Computed values

CaCrO₂ [P4/mmm, #123] was studied in r2SCAN meta-GGA (remark: not the ground state), where its reflectance at 589 nm equals 6.445 %, its refractive index at 589 nm equals 1.588, its extinction coefficient at 589 nm equals 0.304, its refractive index at 193 nm equals 2.252 and its extinction coefficient at 193 nm equals 1.091.
copper tantalum selenide [I4̄2m, #121] was studied in PET-OMat-S (machine-learned potential), where its volume equals 22 Å³ per atom.
Within mBJ, K₂TeO₂F₄ [I4/m, #87] is found to have a mean electron mass of 2.25 electron masses.
Within r2SCAN meta-GGA, Ta₃Zr₂Fe₂ [C2/m, #12] ((001) biaxial strain, ε = +2.4%) is found to have a density of states within about 0.2 eV of the Fermi level of 0.940 states/eV per atom, an energy relative to the unstrained cell of 8.338 meV/atom and a mean in-plane stress, positive in tension of 2.359 GPa.
C₇H₈S [P2₁, #4] ((010) biaxial strain, ε = +1.2%) was studied in SCC-DFTB+LJ (tight binding) (remark: doubtful), where its mean electron mass equals 8.39 electron masses.
Within HSE06 hybrid DFT, Zn₂Cd₃Hg₃Se₂Te₆ [P1, #1] is found to have a density of 6.429 g/cm³, a mean distance to the nearest neighbour of 2.671 Å, a lattice constant a of 8.634 Å, a lattice constant b of 8.639 Å, a lattice constant c of 8.967 Å and a mean distance from the Zn site to its 4 nearest neighbours of 2.671 Å.
Within rev-vdW-DF2, NbV2Se4Te2 [P3m1] is found to have a volume of 23 Å³ per atom.
Zn₄TaNbO₉ [P3c1, #158] was studied in PET-OMat-S (machine-learned potential), where its elastic constant C44 equals 32.88 GPa, its Poisson's ratio (Hill average) equals 0.350, its longitudinal speed of sound in a polycrystal equals 5.685 km/s, its transverse speed of sound in a polycrystal equals 2.734 km/s and its elastic Debye temperature equals 406.2 K.